Formula & Symmetry & Theory & Result \\
\hline
LaScCo$_4$B$_4$ & P4/mmm & r²SCAN & mean imaginary part of the interband dielectric function from 800 to 2500 nm 40 \\
Ra2PoO & P4/nmm & r²SCAN+rVV10 & theoretical min. direct gap 2.10 eV; theoretical energy gap including spin-orbit interaction 1.52 eV \\